crystal; system; functional; remark; ΔE_overall per atom removed [eV]
(-111) HfF4 surface; reaction Hf* + 4 F* + 2 Zn(C2H5)2(g) → Hf vacancy + HfF2(C2H5)2(g) + 2 ZnF(C2H5)(g) at a top Hf atom (originally bonded to 6 F), 1.78 nm² supercell; r²SCAN+rVV10; this method missed its lab check on which materials etch; 5.18
ScF3(100) slab at its fivefold-coordinated site; reaction Sc* + 3 F* + 3 Hdmae(g) → Sc vacancy + Sc(dmae)3(g) + 3 HF(g) (dmae = 2-dimethylaminoethoxide) at a top Sc atom (originally bonded to 5 F), 1.62 nm² supercell; rev-vdW-DF2//r²SCAN+rVV10; "r2SCAN+rVV10 missed its lab check on which materials etch; includes a rearrangement of the surface; the vacancy's form may be peculiar to r2SCAN+rVV10"; 5.08